DFT results

Compound; Symmetry; Functional; Atomic volume [Å3/atom]
PdZn₅Zr₆; No. 71; r²SCAN; 18